Simulation summary

SiC (No. 186), interstitial helium at a (0001) single Shockley-type stacking fault, (4,2) in Zhdanov notation,, 6H polytype, Zhdanov numbers counted towards the Si face, charge 0 by PBEsol on r2SCAN geometries (remark: not checked against measurements) → segregation energy (on the lowest site near the fault's middle, negative if bound) 0.000 eV
Pd_Ni in δ-Ni2Si(100) (Ni-terminated, 0.7 Å below the surface), axes b < a < c by BEEF-vdW on rescaled rev-vdW-DF2 geometries (remark: the same calculation in rev-vdW-DF2 missed its lab check on pure metals) → segregation energy (from the like site 3.8 Å deep, negative if this site is favored) -0.54 eV
Au (Fm-3m), Sc on Au's site at the coherent twin boundary on (111) by PBEsol on rescaled r2SCAN geometries (VASP) (remark: not checked against measurements) → segregation energy (on the site nearest the fault plane, negative if bound) 0.029 eV, segregation energy (on the lowest site near the fault, negative if bound) -0.007 eV
ZnS (No. 216), Cu_Zn at the ISF on the (111) plane, charge -1 by PBEsol on r2SCAN geometries (remark: not checked against measurements) → segregation energy (on the site nearest the fault plane, negative if bound, from the side of the polar fault on which the guest's energy is lower) 0.036 eV, segregation energy (on the lowest site near the fault, negative if bound, from the side of the polar fault on which the guest's energy is lower) 0.001 eV
single P-for-Si substitution 2.1 Å under the terminating Sc plane of ScSi(010), axes c < a < b by BEEF-vdW on rescaled rev-vdW-DF2 geometries (remark: the same calculation in rev-vdW-DF2 missed its lab check on pure metals; run without spin, though it may be magnetic; reference state: run without spin, though it may be magnetic) → segregation energy (from the like site 5.4 Å deep, negative if this site is favored) 0.03 eV
MnP-type RhSi(011), Si-terminated, with one top-plane Si replaced by Nb, axes b < a < c by RPBE on rescaled rev-vdW-DF2 geometries (remark: the same calculation in rev-vdW-DF2 missed its lab check on pure metals; reference state: a whole plane shifted sideways, so it may depend on the slab's size) → segregation energy (from the like site 4.2 Å deep, negative if this site is favored) -0.17 eV
BAs (No. 216), Ca solute atom at an B lattice site, coherent TB on (111),, a rotation twin, charge -1 by r2SCAN (VASP) (remark: not checked against measurements; a lower structure may be missing; uncertain by about 0.005 eV from the potential step across the fault) → segregation energy (on the site nearest the fault plane, negative if bound, from the side of the polar fault on which the guest's energy is lower) -0.128 eV, segregation energy (on the lowest site near the fault, negative if bound, from the side of the polar fault on which the guest's energy is lower) -0.521 eV